Calculated properties

Compound & Space group & Case & Method & Remark & Result \\
\hline
BiGaS3 & Pm & S vacancy & the study of a defect in HSE06 (with r²SCAN+rVV10's lattice and size correction) & - & acceptor transition level of the defect above the valence band maximum (HSE06) 1.72 eV; depth of the deepest anion vacancy level from the nearest band edge (HSE06) 1.05 eV \\
Be1 Cd1 Te2 & Pna2$_1$, orthorhombic & F$_\text{Te}$ & the study of a defect in HSE06 (with r²SCAN+rVV10's lattice and size correction) & - & acceptor transition level of the defect above the valence band maximum (HSE06) 1.26 eV; deepest defect level from the nearest band edge (HSE06) 1.26 eV; HSE06 fluorine donor ionization energy 1.46 eV \\
Ba1 Cu4 Sr1 Te4 & P2$_1$/m, monoclinic & H$_\text{i}$ & the study of a defect in HSE06 (with r²SCAN's lattice and size correction) & - & acceptor transition level of the defect above the valence band maximum (HSE06) 0.19 eV; deepest defect level from the nearest band edge (HSE06) 0.19 eV; HSE06 ΔE$_{form}$(H_i, q = +1) at the top of the valence band with the chemical potential taken from H$_2$ gas 2.05 eV \\
CuMg4Zn12Be2AlTe20 & I-4 & Li on Zn's site & the study of a defect in HSE06 (with r²SCAN's lattice and size correction) & - & acceptor transition level of the defect above the valence band maximum (HSE06) 0.30 eV; deepest defect level from the nearest band edge (HSE06) 0.30 eV \\
Li2TeO4 & P4122 & F on O's site & the study of a defect in HSE06 (on r²SCAN's structures) & - & acceptor transition level of the defect above the valence band maximum (HSE06) 3.15 eV; deepest defect level from the nearest band edge (HSE06) 1.27 eV; dopant donor level below the CBM (HSE06) 1.27 eV \\
AgPS3 & C2/m & Si on P's site & the study of a defect in HSE06 (on r²SCAN+rVV10's structures) & - & acceptor transition level of the defect above the valence band maximum (HSE06) 0.36 eV; deepest defect level from the nearest band edge (HSE06) 0.36 eV \\
Ho1 Na1 Se2 & R$\bar{3}$m, rhombohedral & H$_\text{i}$ & the study of a defect in HSE06 (on r²SCAN+rVV10's structures) & 4f levels left out & acceptor transition level of the defect above the valence band maximum (HSE06) 1.49 eV; deepest defect level from the nearest band edge (HSE06) 1.14 eV; E$_C$ − E$_D$ of interstitial hydrogen (HSE06) 1.14 eV \\
Ag1 C2 O2 & P2$_1$/c, monoclinic & Cd$_\text{Ag}$ & the study of a defect in HSE06 (on r²SCAN+rVV10's structures) & - & acceptor transition level of the defect above the valence band maximum (HSE06) 2.55 eV; deepest defect level from the nearest band edge (HSE06) 0.23 eV; dopant donor level below the CBM (HSE06) 0.23 eV \\